crystal & symmetry & system & theory & remark & result \\
\hline
Nb$_{5}$Au$_{2}$ & I4/mmm & point defect Au$_{\mathrm{Nb}}^{×}$ (next to 14 Nb), 35-atom simulation cell & r2SCAN & - & mean radial displacement of the defect's first coordination shell (positive outward) 0.015 Å; maximum change in position of a host atom 0.045 Å \\
In4GaAsSb4 & R3m & neutral As-on-In antisite (site 1 of 4), 30-atom cell & HISS & - & electronic density of states near the Fermi level (within about 0.4 eV) 0.082 states/eV per atom \\
AcFI$_{2}$ & - & point defect Te$_{\mathrm{I}}$ in a sheet, 1/18 substitution & r2SCAN & - & work function Φ 6.08 eV \\
K$_{2}$Li$_{2}$SeTe & P4mm & point defect P$_{\mathrm{Te}}$, 1/4 substitution & HISS & - & calculated widest DOS gap near the Fermi level E$_{F}$ 2.457 eV; calculated gap between the highest occupied and lowest unoccupied levels 0.000 eV; total spin magnetic moment of the cell 1 μ_B; largest local magnetic moment (spin contribution) 0.572 μ_B \\
Fe$_{4}$ZnGa(110) surface & C2/m & film thickness 3.5 Å & BEEF-vdW & - & work function Φ 4.07 eV \\
Rb$_{2}$NaP & P6$_{3}$/mmc & - & BLYP & - & bulk modulus B$_{0}$ 13 GPa \\
Y$_{4}$RuPt$_{3}$(110) surface & P4/mmm & film thickness 7.3 Å & r2SCAN & - & work function Φ 3.48 eV \\
Rb$_{2}$AgBr$_{3}$ & Pnma & point defect V$_{\mathrm{Br}}^{×}$ (site 2 of 3), 48-atom simulation cell & HSE06 & - & calculated widest DOS gap near the Fermi level E$_{F}$ 3.770 eV; calculated gap between the highest occupied and lowest unoccupied levels 0.000 eV \\
La$_{5}$Ru$_{2}$Au & Fmmm & point defect Ni$_{\mathrm{Ru}}$, 1/8 substitution & r2SCAN & - & ΔE$_{sub}$ 0.36 eV \\
MnPtGe(11$\bar{2}$0) surface & P$\bar{6}$m2 & film thickness 6.4 Å & MS-B86bl & - & magnetic moment 1.34 μ_B/atom \\
BaMg$_{6}$Ag$_{4}$ & P$\bar{6}$m2 & point defect Ag$_{\mathrm{Mg}}^{×}$ (12-fold site), 33 atoms per supercell, pure elements as reference & r²SCAN+SOC & doubtful: it includes the strain energy of another functional's geometry & formation energy 0.15 eV \\
In$_{2}$Ga$_{6}$Se$_{7}$S & Cm & - & HSE06+D3 & - & calculated direct band gap 1.759 eV \\
CeZn$_{5}$ & P6/mmm & point defect H$_{\mathrm{i}}^{×}$, 36-atom supercell, Ce-rich conditions & PET-OMat-S (machine-learned potential) & - & formation energy -0.03 eV \\
CsSnBiI$_{4}$Br$_{2}$ & Cc & - & PBEsol & - & electron band mass 0.67 m_e \\
MoWO$_{6}$ & P4mm & - & PET-OMAD-S (machine-learned potential) & - & maximum phonon frequency at Γ (simulation cell) 996.9 cm^-1 \\
RhGaSe3 & P21/m & sheet, 3 layers & r²SCAN+D3(BJ) & - & electron affinity χ 4.72 eV \\